Calculated properties

Formula & Symmetry & Method & Imaginary part of the dielectric constant due to interband transitions at 3 eV & Imaginary part of the dielectric constant due to interband transitions at 5 eV \\
\hline
Ti3Co2Ir & P4/mmm & DFT-r2SCAN & 25 & 12 \\
Ca$_4$SiAs & #123 & DFT-r2SCAN & 7.3 & 7.5 \\
ordered Mg$_{0.2}$Zn$_{0.8}$Ag & #123 & DFT-r2SCAN & 11 & 2.8 \\
CaNiGe$_2$ & #71 & DFT-r2SCAN & 13 & 8.4 \\